Computed values

r²SCAN, with independent particles predicts that O<sub>10</sub>Sn<sub>4</sub>Ti (P-1) (gap: own, wavelength: 633, pitch: 285, height: 316) has a 633 nm refractive index (RI) of the film of 2.21 and an Im(ñ) of the film at 633 nm of 0.00.